{"formula": "F5 K2 Ni1", "sg": "P4/mmm", "xc": "r2SCAN+U", "conduction-band effective mass [m0]": 41.00}
{"formula": "B2 Mn1 O6 Sr2", "sg": "C2/m", "xc": "r2SCAN+U", "conduction-band effective mass [m0]": 0.59}
{"formula": "double perovskite Ba2YSbO6", "xc": "r2SCAN meta-GGA", "conduction-band effective mass [m0]": 0.44}
{"formula": "Cs2 Na12 S7", "sg": "P-3", "xc": "r2SCAN meta-GGA", "conduction-band effective mass [m0]": 0.30}
{"formula": "In1 Ir1 Li1 Nb1", "sg": "F-43m", "xc": "r2SCAN meta-GGA", "conduction-band effective mass [m0]": 0.39}
{"formula": "Cl8 Cu1 Fe2 Rb1", "sg": "C2/m", "xc": "r2SCAN+U+rVV10", "conduction-band effective mass [m0]": 6.40}
{"formula": "As1 Cu1 O4", "sg": "C2/m", "xc": "r2SCAN+rVV10", "conduction-band effective mass [m0]": 5.50}
{"formula": "As2 Cs1 Ga2 O7 Rb1", "sg": "Imm2", "xc": "r2SCAN meta-GGA", "conduction-band effective mass [m0]": 1.40}